Calculated properties

formula, symmetry, system, theory, result
tetragonal ZrPd5Ag2, "I4/mmm, no. 139", "(100) face, d_slab = 6.0 Å", PBEsol, vacuum work function 4.67 eV
tetragonal CaNi2Cu4, "I4/mmm, no. 139", "(101) face, d_slab = 11.3 Å", vdW-DF-cx, D(E) averaged from about 0.2 eV below to about 0.2 eV above EF 0.530 states/eV per atom
tetragonal RhCo2, "P4/nmm, no. 129", -, HSE06, D(E) averaged from about 0.2 eV below to about 0.2 eV above EF 0.472 states/eV per atom; spin polarisation in the vicinity of the Fermi level -48.68 %; max. atomic spin moment ms 2.136 Bohr magnetons
tetragonal ZrCu2Si2, "I4/mmm, no. 139", "(100) face, d_slab = 11.2 Å", SevenNet-0 (machine-learned potential), γ_surf 1.50 J/m2